1. Ba₂CuRuO₆ (barium copper ruthenium oxide) [I4/mmm, no. 139]: r2SCAN meta-GGA shear modulus 60.3 GPa, elastic modulus 156 GPa, transverse contraction ratio 0.29, density ρ 6.77 g cm⁻³, bulk modulus −V(∂P/∂V) 118 GPa, universal anisotropy index (5G_V/G_R + K_V/K_R − 6) 0.75
2. BaGe3 [I4/mmm]: r2SCAN meta-GGA resistivity–mean free path product along the worst axis 59.2 ×10⁻¹⁶ Ω m²
3. YAgW₂O₈ (yttrium silver tungsten oxide) [P2/c, no. 13]: r2SCAN meta-GGA principal EFG component V_zz at the Ag site -3.83 ×10²¹ V/m², asymmetry parameter of the electric field gradient at Ag 0.90, principal EFG component V_zz at the Y site 7.86 ×10²¹ V/m², asymmetry parameter of the electric field gradient at Y 0.66, principal EFG component V_zz at the W site -24.1 ×10²¹ V/m², asymmetry parameter of the electric field gradient at W 0.44
4. LaNi₂Ge (lanthanum nickel germanide) [Pmma, no. 51]: r2SCAN meta-GGA density of states at the Fermi level 0.80 per eV per atom
5. HfPd₂Pt₅ intermetallic [Fmmm, no. 69]: r2SCAN meta-GGA mean atoms-in-molecules (AIM) basin volume for Hf 11.3 Å3, mean atoms-in-molecules (AIM) basin volume for Pd 14.5 Å3, mean atoms-in-molecules (AIM) basin volume for Pt 16.9 Å3
6. ClF₆K₂Sb [P1, no. 1]: r2SCAN meta-GGA mean atomic volume 20 A^3/atom
7. V3AsTe3 [P63/m]: r2SCAN meta-GGA mean V spin magnetic moment including the spin polarization it induces 1.69 Bohr magnetons
8. Ba₃CaO₉Sb₂ [C2/c, no. 15], Sb-121 Mossbauer data: r2SCAN meta-GGA isomer shift (IS) at the Sb site relative to InSb 7.73 mm/s, e²qQ for Sb -1.28 mm/s, principal EFG component V_zz at the Sb site 2.93 ×10²¹ V/m², asymmetry parameter of the electric field gradient at Sb 0.65
9. Sr₂Pd₆ZnB (strontium palladium zinc boride) [R3̄m, no. 166]: r2SCAN meta-GGA principal EFG component V_zz at the Sr site 1.09 ×10²¹ V/m², asymmetry parameter of the electric field gradient at Sr 0.00, size of the Sr NMR quadrupolar coupling C_Q 8.07 MHz, highest Sr NQR frequency 1.35 MHz, principal EFG component V_zz at the Pd site -7.69 ×10²¹ V/m², asymmetry parameter of the electric field gradient at Pd 0.25
10. NaSnS₂ (sodium tin sulfide) [R3̄m, no. 166]: r2SCAN meta-GGA stiffness coefficient c11 84.5 GPa, stiffness coefficient c12 34.3 GPa, stiffness coefficient c13 27.5 GPa, stiffness coefficient c33 73.5 GPa, stiffness coefficient c44 30.3 GPa, stiffness coefficient c14 8.7 GPa
11. Rb₅TlCl₆ (rubidium thallium chloride) [C2/m, no. 12]: r²SCAN+rVV10 calculated minimum direct band gap 4.93 eV, calculated band-gap energy (incl. SOC) 4.53 eV
12. CaY₂Rh₃ intermetallic [P4/mmm, no. 123]: r2SCAN meta-GGA resistivity–mean free path product along the worst axis 13.5 ×10⁻¹⁶ Ω m²
13. C₁₀H₆Cl₆CuN₂ [C2/c, no. 15]: r²SCAN+rVV10 formation energy relative to the convex hull 234 meV atom⁻¹, E_coh per atom 4.67 eV/atom, density ρ 2.01 g cm⁻³
14. W₃Si₄ (tungsten silicide) [I4/mmm, no. 139]: r2SCAN meta-GGA plasma frequency 2.77 eV, rms Fermi velocity ⟨v_F²⟩^(1/2) 5.33 ×10⁵ m/s, λ × ρ_0 35.5 ×10⁻¹⁶ Ω m², minimum plasma frequency 2.65 eV, maximum plasma energy ħω_p 2.99 eV, electrical resistivity times electron mean free path (ρ·λ) for transport along the best axis 28.9 ×10⁻¹⁶ Ω m²
15. Sr₃Pm₂PuN₆ (strontium promethium plutonium nitride) [C2/m, no. 12]: r²SCAN shifted to the HSE06 gap zero-frequency electronic refractive index 2.78, electronic part of the relative permittivity (ε_el) 7.75, 589 nm refractive index 2.96, birefringence in the long-wavelength limit 0.220, double refraction for 589 nm light 0.389, threshold energy for direct absorption of 1 per micrometer 1.54 eV
16. Ho₂RhIn₈ intermetallic [P4/mmm, no. 123]: r2SCAN meta-GGA volume-normalized absorption cross section of a small nanosphere in water (400–700 nm) 13 μm²/μm³, volume-normalized absorption cross section of a small nanosphere in water (700–1350 nm) 4.0 μm²/μm³
17. MgPd₈Sn₂ intermetallic [Immm, no. 71]: r2SCAN meta-GGA nearest-neighbour bond length d(Pd–Sn) 2.68 Å, nearest-neighbour bond length d(Mg–Pd) 2.74 Å
18. SrMgZnIn₂ intermetallic [I4mm, no. 107]: r2SCAN meta-GGA mean atomic volume 26 A^3/atom
19. Rb₄ScPu₃S₈ (rubidium scandium plutonium sulfide) [R3̄m, no. 166]: r²SCAN+rVV10 shifted to the HSE06 gap calculated absorption onset relative to the band gap 0.00 eV, threshold energy for direct absorption of 10 per micrometer 2.28 eV, optical absorption coefficient for vertical transitions at a wavelength of 589 nm 0.00 per μm, photovoltaic efficiency limit of a 0.5 μm film from direct optical transitions 19.4 %
20. FeTcF₆ (iron technetium fluoride) [P1̄, no. 2]: r²SCAN+U formation energy relative to the convex hull 0.0 meV atom⁻¹, density ρ 4.23 g cm⁻³
21. La₃Pd₂Ge₃ (lanthanum palladium germanide) [Cmcm, no. 63]: r2SCAN meta-GGA mean atoms-in-molecules (AIM) basin volume for La 23.0 Å3, mean atoms-in-molecules (AIM) basin volume for Pd 23.5 Å3, mean atoms-in-molecules (AIM) basin volume for Ge 25.6 Å3
22. Cs₂Ca₂P₆O₁₈·2H₂O [P2₁/c, no. 14]: r²SCAN shifted to the HSE06 gap threshold energy for direct absorption of 1 per micrometer 8.13 eV, calculated absorption onset relative to the band gap 0.90 eV, threshold energy for direct absorption of 10 per micrometer 9.10 eV, optical absorption coefficient for vertical transitions at a wavelength of 589 nm 0.00 per μm, photovoltaic efficiency limit of a 0.5 μm film from direct optical transitions 0.0 %
23. La2Pd4InSn3 [P-4m2]: r2SCAN meta-GGA volume-normalized absorption cross section of a small nanosphere in water (400–700 nm) 26 μm²/μm³, volume-normalized absorption cross section of a small nanosphere in water (700–1350 nm) 7.2 μm²/μm³
24. BaPd₂Ge (barium palladium germanide) [Pmmn, no. 59]: r2SCAN meta-GGA plasma frequency 3.78 eV, rms Fermi velocity ⟨v_F²⟩^(1/2) 6.06 ×10⁵ m/s, λ × ρ_0 23.6 ×10⁻¹⁶ Ω m², minimum plasma frequency 0.89 eV, maximum plasma energy ħω_p 4.67 eV, electrical resistivity times electron mean free path (ρ·λ) for transport along the best axis 15.5 ×10⁻¹⁶ Ω m²